DFT results

PBEsol on r2SCAN geometries predicts that vacancy-mediated migration of Ni in tantalum carbide (TaC) in Fm-3m, no. 225 (substitutional on the Ta site, paired with V_Ta) (remark: not checked against measurements; a lower path may be missing; activation energies built on it missed their lab check) has a 3D migration barrier of 3.98 eV and a highest saddle-point energy for solute jumps, relative to the most stable solute–vacancy pair of 0.52 eV.
r²SCAN gives a single Al adatom on the mixed Al/Sc-terminated (111) surface of L1_2-Al₃Sc (bulk-terminated surface) (remark: this method missed its lab check on pure metals' adatoms) a migration barrier of 0.80 eV and a Q (E_f + E_m) for the stoichiometric crystal at 300 °C of 1.11 eV.
RPBE on r2SCAN geometries predicts that vacancy-mediated migration of Cu in tantalum diboride (TaB₂) in P6/mmm, no. 191 (substitutional on the Ta site, paired with V_Ta) (remark: not checked against measurements; activation energies built on it missed their lab check) has an in-plane migration barrier, (001) plane of 5.07 eV, an upper bound on the migration barrier for three-dimensional diffusion of 7.63 eV and a highest saddle-point energy for solute jumps, relative to the most stable solute–vacancy pair of 5.07 eV.
r²SCAN gives Al-Sc divacancy in Al2Sc in Fd-3m (remark: this method missed its lab check on diffusion in compounds) a migration barrier of 0.85 eV and a diffusion activation energy Q, E_f + E_m, stoichiometric composition at 300 °C of 4.23 eV.
r²SCAN gives O diffusing interstitially in alpha-titanium (path: the lowest for long-range travel) a migration barrier of 2.25 eV.
GGA-PBEsol gives Na diffusing interstitially in argutite (germanium dioxide) (path: the lowest for long-range travel along one line, charge +1) (remark: not checked against measurements) a migration barrier of 0.21 eV, a pressure derivative of the migration barrier, dE_m/dP of 0.8 Å3, a strain derivative of the migration barrier for biaxial strain in the (001) plane (tensile positive) of -35 meV/% and a slope of the hopping barrier versus tensile strain for uniaxial loading along [100] of -9 meV/%.
RPBE on r2SCAN geometries gives W diffusing interstitially in Ti₂AlN in P6₃/mmc, no. 194 (remark: not checked against measurements; a lower, disordered structure isn't counted) an in-plane migration barrier, (001) plane of 0.37 eV, an upper bound on the migration barrier for three-dimensional diffusion of 8.02 eV and a formation energy of the highest transition state for W migration, referenced to bulk W of 4.04 eV.
r²SCAN predicts that the Al vacancy on Al-terminated C2/m CuAl(110) (ideal cut, lowest-energy termination, cell with β = 125°) (remark: this method missed its lab check on pure metals' adatoms; a lower form of the defect may exist; this ideal face wouldn't be stable in equilibrium; the path runs obliquely to this direction) has a hopping barrier along [1-10] of 0.79 eV, a diffusion activation energy parallel to [1-10], including the defect formation energy, for the stoichiometric crystal at 300 °C of 1.04 eV, an E_m (⊥ [1-10]) of 0.79 eV and an Arrhenius activation energy for diffusion (formation + migration) at right angles to [1-10], stoichiometric material at 300 °C of 1.04 eV.